First-principles data

crystal; symmetry; case; experiment; functional; calculated band gap [eV]
BaSrHf2O6; P4/mmm; -; -; DFT-PBE; 3.62
WSeTe; P-3m1; -; -; HSE06@PBE; 0.97
VPtS4; P2/m; on the lattice of VPtSe4; -; PBE+D3(BJ); 0.00
Bi4PO4Cl; C2/m; -; -; DFT-PBE; 0.45
Pt6PbSb; P4/mmm; -; -; DFT-PBEsol; 0.00
YOI; P4/nmm; on the lattice of LaOI; -; vdW-DF2; 3.07
cubic LaAlO3; Pm-3m; +2.25% shear strain between [001] and [110]; unstrained LaAlO3 (amorphous): band gap = 5.6 eV; GW (G0W0 from PBEsol); 4.80
PdNi3Si4; Pm; +1.5% biaxial strain in the (001) plane; -; DFT-PBE; 0.00
InAl3N4; P3m1; -; -; DFT-PBE; 1.33
SrAgSeBr; P4/nmm; -; -; DFT-PBE; 0.71
Ba6AgIn; P-6m2; -; -; PBE+SOC; 0.00
InGa2Al3N6; Cm; at 16 GPa; -; HSE06@PBE; 3.64
KLiTa2O6; Pmm2; -; -; DFT-PBE; 2.29
orthorhombic NiSi; Pnma; -1% biaxial strain in the (001) plane; unstrained NiSi (Pnma): band gap = 0 eV (metallic, no gap); DFT-r2SCAN; 0.00
In2Ga3P2As3; Cm; +1.5% biaxial strain in the (010) plane; -; DFT-PBE; 0.32
MoTe2; -; sheet; -; HSE06@PBE; 1.68
Ti; Fm-3m; +3% biaxial strain in the (110) plane; unstrained Ti (P63/mmc): band gap = 0 eV (a metal, no gap); DFT-PBE; 0.00
Cd2HgTe3; I-4m2; -; -; DFT-HSE06; 0.85
zinc-blende CdS; F-43m; -; band gap = 2.5 eV (β, zincblende); DFT-PBE; 1.04
PdCo2Si6; P-3m1; -4.5% biaxial strain in the (10-10) plane, other dimensions held; -; DFT-PBE; 0.00
Mg2CdZnTe4; Pm; Pm order with 62% unlike pairs; -; DFT-PBEsol; 1.31
AgBiCl4; -; sheet; -; HSE06@PBE; 3.14
zinc-blende GaN; F-43m; -2.4% biaxial strain in the (001) plane; unstrained GaN (sphalerite, F-43m): band gap = 3.27 eV; GW (G0W0 from PBE); 3.03
S; P3_221; -; S (native sulfur, Fddd): band gap = 2.6 eV (approximate); DFT-PBEsol; 1.96